Calculated properties

At the r²SCAN level, CdI2-type HfS2 (+2% [0001] uniaxial strain, lateral dimensions fixed) shows a direction-averaged hole mass mh (harmonic mean) of 0.357 m_0.